Calculated properties

the reaction Ru(chd)(CO)3* → Ru(chd)(CO)2* + CO* on Ru(10-15) precovered with 11.8 H per nm² (1.69 nm² cell, chd: 1,3-cyclohexadiene) was studied in r2SCAN+rVV10//rev-vdW-DF2 (remark: the same calculation in rev-vdW-DF2 missed its lab check on clean surfaces' barriers; no saddle, as the path falls straight to the products; the top lies below the separated reactants or products), where its energy of the proposed path's top relative to the gas-phase reactant equals -3.08 eV.